DFT results

| Crystal | Symmetry | System | Functional | Remark | Substitution energy E<sub>sub</sub> [eV] |
|---|---|---|---|---|---|
| Ca<sub>2</sub>PtPd<sub>3</sub>Si<sub>4</sub> | #21 | Al replacing Si (site 3 of 3), 1 in every 12 substituted | PET-OMAD-S (machine-learned potential) | - | 0.2 |
| Hf<sub>3</sub>Rh<sub>2</sub>Al<sub>3</sub> | #189 | In replacing Al, 1 in every 9 substituted | TM | doubtful: it includes the strain energy of another functional's geometry | 0.1 |
| alpha′-Ag3In | Pm-3m | Pt substituting for In, 1 in 8 | MACE-MPA-0 (machine-learned potential) | - | 0.2 |
| Na<sub>3</sub>AlF<sub>6</sub> | #14 | Pb replacing Al, 1 in every 4 substituted | PET-OMat-S (machine-learned potential) | - | 7.2 |
| CdZnSSe | Pmm2 | Ga substituting for Zn (site 2 of 3), 1 in 6 | HSE06 hybrid DFT | - | 1.6 |
| ScHfRhZn | #99 | Al replacing Zn, 1 in every 8 substituted | HSE06 hybrid DFT | doubtful: the cells may differ in a second way, such as a distortion that only some of them made, so their differences needn't come from the stated change | -0.4 |
| ordered Cs<sub>0.75</sub>Na<sub>0.25</sub>Pb | #11 | As replacing Pb (5-fold site), 1 in every 16 substituted | DFT-LDA | doubtful: it includes the strain energy of another functional's geometry | -0.1 |
| ordered Sc<sub>0.125</sub>In<sub>0.375</sub>Ga<sub>0.5</sub>N | #6 | As replacing N (site 8 of 8), 1 in every 16 substituted | MS-B86bl | doubtful: it includes the strain energy of another functional's geometry | 0.9 |
| Zr2InN | P63/mmc | Si substituting for In, 1 in 8 | r2SCAN meta-GGA | - | 0.4 |
| zircon (ZrSiO<sub>4</sub>) | - | Mg replacing Si, 1 in every 6 substituted | SevenNet-0 (machine-learned potential) | - | 6.5 |
| C14 TiCr<sub>2</sub> | - | Pt replacing Cr (6-fold site), 1 in every 24 substituted | r²SCAN+rVV10 | - | -1.7 |
| tavorite FeSO<sub>4</sub>F | #15 | Ti replacing Fe, 1 in every 4 substituted | r²SCAN+rVV10 | not the ground state | -4.9 |
| NbMo<sub>4</sub> | #87 | Ta replacing Nb, 1 in every 5 substituted | PET-OMAD-S (machine-learned potential) | - | -0.1 |
| RbCl2F | Cm | S substituting for F, 1 in 9 | HSE06 hybrid DFT | doubtful: it relaxed to a cell whose proportions differ from the given one's by over 8% | 3.2 |
| ordered CsCl<sub>0.75</sub>Br<sub>0.25</sub> | #221 | Se replacing Br, 1 in every 4 substituted | DFT (PBEsol) | - | 3.2 |
| In<sub>5</sub>Ga<sub>2</sub>Sb<sub>7</sub> | #119 | S replacing Sb (site 3 of 4), 1 in every 14 substituted | SevenNet-l3i5 (machine-learned potential) | - | -0.6 |
| GeBi4Se7 | P-3m1 | Br substituting for Se (site 1 of 4), 1 in 21 | rev-vdW-DF2 | - | 0.0 |
| CsBe<sub>2</sub>I<sub>5</sub> | #5 | Br replacing I (site 1 of 3), 1 in every 20 substituted | r2SCAN meta-GGA | - | -0.6 |
| AlB2-type YB<sub>2</sub> | - | Na replacing Y, 1 in every 8 substituted | r2SCAN meta-GGA | - | 2.9 |
| chalcopyrite CdGeP<sub>2</sub> | - | As replacing Ge, 1 in every 8 substituted | r²SCAN+rVV10 | - | 1.5 |
| hexagonal VB<sub>2</sub> | - | Li replacing vanadium, 1 in every 8 substituted | DFT (PBEsol) | - | 1.4 |
| Hf<sub>3</sub>Ge<sub>2</sub> | #127 | Na replacing Ge, 1 in every 12 substituted | MACE-MPA-0 (machine-learned potential) | - | 4.4 |
| SbPbF<sub>7</sub> | #2 | Sn replacing Pb, 1 in every 4 substituted | HSE06 hybrid DFT | doubtful: it includes the strain energy of another functional's geometry | 0.5 |
| Sn<sub>2</sub>InSbSe<sub>5</sub> | #4 | Al replacing Sn (2-fold site), 1 in every 8 substituted | r2SCAN meta-GGA | doubtful: it includes the strain energy of another functional's geometry | -0.1 |
| D03 Fe<sub>3</sub>Ge | - | Mo replacing Fe (next to 4 Fe and 4 Ge), 1 in every 24 substituted | r2SCAN meta-GGA | - | 0.4 |
| Ta<sub>2</sub>MoAlN<sub>2</sub> | #129 | Fe replacing Al, 1 in every 8 substituted | DFT (PBEsol) | doubtful | -1.0 |
| CoNb<sub>3</sub>S<sub>6</sub> | #182 | Zr replacing Nb (site 1 of 2), 1 in every 12 substituted | PET-OMat-S (machine-learned potential) | - | -0.9 |
| ScAg<sub>2</sub>GaS<sub>4</sub> | #82 | Zn replacing Ga, 1 in every 5 substituted | DFT-LDA | doubtful: it includes the strain energy of another functional's geometry | 1.1 |
| chalcopyrite CuGaTe2 | I-42d | Mo substituting for Cu, 1 in 16 | PET-OMat-S+D3(BJ) (machine-learned potential) | - | 3.0 |
| Zr2B | R-3m | C substituting for B, 1 in 8 | r2SCAN meta-GGA | - | 1.5 |
| AcScO<sub>3</sub> | #74 | Sr replacing Ac, 1 in every 8 substituted | DFT (PBEsol) | - | 3.5 |
| Ni6SnSe2 | Cm | Ga substituting for Sn, 1 in 4 | SOGGA | doubtful: it includes the strain energy of another functional's geometry | -0.4 |